First-principles data

Crystal  Space group  Functional  Mean atoms-in-molecules (AIM) basin volume for Ba [Å³]  Mean atoms-in-molecules (AIM) basin volume for Sr [Å³]  Mean atoms-in-molecules (AIM) basin volume for Ca [Å³]
Ba2Sr5Ca5  C2/m  r²SCAN  47.9  40.4  65.9